[HSE06] FePTe (P2₁/c), (001) face, 13.7 Å film: workfunction = 4.74 eV
[LDA] AlCrTaC (P6̄m2): magnetization M = 0.06 Bohr magnetons per atom
[GGA-PBEsol] GaIrS (Pmn2₁), Br_S, 1 in 8: calculated largest energy gap near the Fermi level = 0.268 eV, calculated energy of the lowest unoccupied state relative to the highest occupied state = 0.000 eV
[MACE-MPA-0 (machine-learned potential)] CrPt7 (Fm-3m): E_f = -0.12 eV atom⁻¹
[MACE-MPA-0 (machine-learned potential)] CuMgBaAs₂ (I4̄m2): V/N = 23.9 A^3/atom
[HISS] Ni₂TiHf (P2₁/m), (010) face, 4.0 Å film: mean density of states in a window of roughly ±0.2 eV centred on E_F = 0.690 states/eV per atom
[HSE06] Zr₃O (P6₃22), (112̄0) face, 8.4 Å film: calculated band gap = 0.00 eV
[GGA-PBEsol] In₂Pt₃ (P6₃/mmc), Ag_In (site 2 of 3), 1 in 16: substitution energy = 2.01 eV
[HSE06] Ga₂ScF₉ (P3̄m1): calculated band gap = 8.22 eV
[GGA-PBEsol] CrW, (001) surface slab, about 13 Å thick ({110} on the underlying cubic axes), with Mn for the outermost Cr: magnetization M = 0.05 Bohr magnetons per atom
[r2SCAN0] Ga₆In₂AsSb₇ (Cm) (remark: doubtful: the k-mesh, or the interpolation on it, may be too coarse): calculated largest energy gap near the Fermi level = 0.348 eV, calculated energy of the lowest unoccupied state relative to the highest occupied state = 0.348 eV
[r²SCAN] Au4ZnHgGe2S8 (Pm): V/N = 22.7 A^3/atom
[PET-OMat-S (machine-learned potential)] SrAu2AgAl2 (P-3m1), (10-10) surface, 11.5 Å film: surface energy σ = 1.06 J/m2
[HSEsol] Mo₂WNbSe₈ (Imm2): mean density of states in a window of roughly ±0.4 eV centred on E_F = 0.194 states/eV per atom
[HSE06] WTa₃Se₈, V_Ta⁰ (site 1 of 3) in a sheet, 36-atom cell: mean density of states in a window of roughly ±0.4 eV centred on E_F = 0.325 states/eV per atom
[r²SCAN] Sc6Ir5 (Immm): mean density of states in a window of roughly ±0.4 eV centred on E_F = 0.404 states/eV per atom, shear modulus (VRH average) = 66.25 GPa, Young's modulus (Voigt–Reuss–Hill average) = 173.1 GPa, Poisson's ratio (Hill) = 0.306, polycrystalline longitudinal sound velocity = 4.774 km/s, polycrystalline shear wave velocity = 2.523 km/s
[r²SCAN] hexagonal WO3 (P6/mmm), Mn substituting for W, 1 in 6: lattice parameter a = 7.343 angstrom, lattice parameter c = 3.782 angstrom, ⟨d⟩ from the doped site to its 6 NNs = 1.869 angstrom, relative change in volume per atom = -1.773 %
[PET-OMAD-S (machine-learned potential)] SnCuAg (I4/mmm): V/N = 17.7 A^3/atom
[GGA-PBEsol] Mn₅O₈ (R3̄m), Cl_O (3-fold site), 1 in 16: mean density of states in a window of roughly ±0.4 eV centred on E_F = 0.485 states/eV per atom, spin polarisation in the vicinity of the Fermi level = -55.13 %, net spin magnetic moment per cell = 30.17 μB, largest on-site spin moment = 3.743 μB
[LDA] Al₆Ag₆Ca (C2/m), Cd_Ag (site 3 of 3), 1 in 12 (remark: doubtful: it includes the strain energy of another functional's geometry): substitution energy = 0.59 eV
[GAM] CuK₂Rb₃P₂ (R3̄m): E_f = -0.02 eV atom⁻¹
[GGA-PBEsol] Zn₈Ir₄Ca (I4/mmm), V_Zn⁰ (next to 1 Ca, 4 Ir and 5 Zn), 26-atom cell, from the pure elements: E_form = 1.35 eV
[vdW-DF-cx] Y3AgAl3Ge2 (P-62m), (10-10) surface, 18.1 Å film: workfunction = 2.51 eV
[r²SCAN] SrLaCuSe3 (P21/m), (010) surface, 8.2 Å film: IP = 4.64 eV
[GGA-PBEsol] Sn₃Ge₁₂Si (P3m1), V_Sn⁰ (site 3 of 3), 48-atom cell, from the pure elements: E_form = 1.66 eV
[HISS] scheelite-type YVO4 (I41/a), Bi substituting for Y, 12.5% Bi: calculated largest energy gap near the Fermi level = 4.616 eV, calculated energy of the lowest unoccupied state relative to the highest occupied state = 4.616 eV [measured: undoped YVO4 (I41/amd): band gap 3.5 eV (host of activated phosphor)]
[MS-B86bl] Ti₃VC₃N (R3m) (remark: doubtful: it includes the strain energy of another functional's geometry): E_f = -1.01 eV atom⁻¹
[r²SCAN] CaMg4Au2 (P42/mnm): lattice parameter a = 8.295 angstrom, lattice parameter c = 4.461 angstrom
[r²SCAN] Ti₃ScAs₂ (I4mm): mean density of states in a window of roughly ±0.4 eV centred on E_F = 0.764 states/eV per atom
[PET-OMAD-S (machine-learned potential)] AlGa₇N₆P₂ (P3m1), Sn_P (next to 1 Al and 3 Ga), 1 in 8: substitution energy = 1.95 eV
[r2SCAN+D3(BJ)] ZnSe (zinc selenide) (C2): calculated band gap = 1.32 eV [measured: ZnSe (sphalerite, F-43m): band gap 2.58 eV (at Γ)]
[GGA-PBEsol] Hf4NbC2N3 (Cm), (010) surface, 4.5 Å film: mean density of states in a window of roughly ±0.2 eV centred on E_F = 0.395 states/eV per atom